Computed values

Within PET-MAD-S 1.6 (machine-learned potential), lithium ozonide(100) (space group Imm2, no. 44) (5.4 Å film) is found to have a surface energy γ of 0.3 J m⁻². Within r2SCAN, MgV4GaC2 (space group P-6m2, no. 187) is found to have an a-axis lattice constant of 2.935 Å, a c-axis lattice parameter of 13.39 Å, a density of 5.353 g/cc, a mean NN distance of 2.207 Å and a closest atom–atom distance of 1.995 Å. An Ag-for-Sn substitution (AgSn) in D019 Ni3Sn (1 in 6) was studied in r2SCAN, where its N(E) within ~0.4 eV of EF equals 1.101 states/eV per atom. Within GAM, cadmium sulfide(11-20) (space group R3m, no. 160) (8.2 Å film) is found to have an ionisation energy of 6.1 eV. Experimentally, CdS (P63mc) has an ionisation energy of 7.21 eV. Sn4Hf3ZrS12 (space group Pm, no. 6) was studied in r2SCAN, where its formation energy per atom equals -1.3 eV/atom. Ca2Ga7Ge (space group P-4m2, no. 115) was studied in HSE06, where its N(E) within ~0.4 eV of EF equals 0.216 states/eV per atom. An As-for-S substitution (AsS) in Ag2HgSnS2Se2 (space group Fmm2, no. 42) (12.5% As) was studied in BEEF-vdW, where its calculated E_LUMO − E_HOMO equals 0.000 eV. Pb substituting for Mg in MgLa2InN (space group P4/mmm) (1 in 6) was studied in MS1 (remark: doubtful: it includes the strain energy of another functional's geometry), where its substitutional energy equals 0.3 eV. Within PBEsol, a neutral vacancy on the Ir sublattice (VIr) (site 2 of 2) in Ir3Pt (space group I4/mmm, no. 139) (32-atom cell) is found to have a N(E) within ~0.4 eV of EF of 1.115 states/eV per atom. Mg4CuZn(100) (space group I422, no. 97) (16.4 Å film) was studied in r2SCAN, where its surface energy γ equals 1.0 J m⁻². Within PBEsol, zinc diarsenide (space group P43212, no. 96) is found to have a formation energy per atom of -0.1 eV/atom. As measured, ZnAs2 (P21/c) has a formation enthalpy of -41.8 kJ/mol (single crystal, 298.15 K). BaAu4As2 (space group C2/m, no. 12) was studied in HISS, where its calculated energy gap equals 0.0 eV. Within r2SCAN, GaPTe2Se2 (space group P1, no. 1) is found to have a bulk modulus of 18 GPa. The (010) surface of Ca2GaAl2 (space group C2/m) (6.7 Å film) was studied in PBEsol, where its surface energy γ equals 0.9 J m⁻². La2Sc4Ge3O2 (space group I4/mmm, no. 139) was studied in optPBE-vdW (remark: doubtful: it includes the strain energy of another functional's geometry), where its formation energy per atom equals -1.7 eV/atom. The (010) surface of ZrPt4Pd (space group Cmcm) (5.9 Å film) was studied in r2SCAN, where its N(E) within ~0.2 eV of EF equals 0.743 states/eV per atom. Ca6O5F (space group C2/m) was studied in SevenNet-0 (machine-learned potential), where its G_Hill equals 46.23 GPa, its E_VRH equals 115.4 GPa, its Poisson's ratio (Voigt–Reuss–Hill average) equals 0.248, its longitudinal sound speed in the polycrystalline material equals 6.507 km s⁻¹, its transverse acoustic velocity vT in polycrystalline form equals 3.765 km s⁻¹ and its Debye temperature (elastic) equals 511.4 K. Sc2MnC2(001) (space group C2/m, no. 12) (10.8 Å film) was studied in SOGGA, where its WF equals 3.1 eV. Within HSE06, a Nb-for-Y substitution (NbY) in yttrium scandate (space group Pnma, no. 62) (12.5% Nb) is found to have a calculated largest eigenvalue gap in the neighborhood of the Fermi level of 3.333 eV, a calculated E_LUMO − E_HOMO of 2.233 eV, a net magnetic moment of the simulation cell (spin only) of 2 Bohr magnetons and a maximum spin magnetic moment on a single atom of 1.204 Bohr magnetons. When YScO3 (amorphous) is measured, the band gap is 6.0 eV (film). Within LDA, In4AlGaAs2Sb4 (space group C222, no. 21) is found to have a N(E) within ~0.4 eV of EF of 0.417 states/eV per atom. Cd2SnSiP4(100) (space group I-4, no. 82) (11.5 Å film) was studied in PBEsol, where its ionisation energy equals 5.1 eV. Within r2SCAN, Sc3NiC4(100) (space group Immm, no. 71) (3.4 Å film) is found to have a N(E) within ~0.2 eV of EF of 0.479 states/eV per atom. Within PBEsol, GaPb5STe5 (space group P1, no. 1) (far pair) is found to have an a-axis lattice constant of 8.857 Å, a length of lattice vector b of 8.902 Å, a c-axis lattice parameter of 11.86 Å and a minimum distance between the two gallium atoms of 5.821 Å. hexagonal cesium vanadium trichloride(11-20) (10.8 Å film) was studied in r2SCAN (remark: not the ground state), where its electron affinity equals 2.6 eV.